Calculated properties

We ran LAK on Ta2Nb2VN5 (C2/m) (remark: doubtful: it includes the strain energy of another functional's geometry) and found that its enthalpy of formation is -0.90 eV per atom.
We ran WC on TaNb₂N₃ (Immm) (remark: doubtful: it includes the strain energy of another functional's geometry) and found that its enthalpy of formation is -1.34 eV per atom.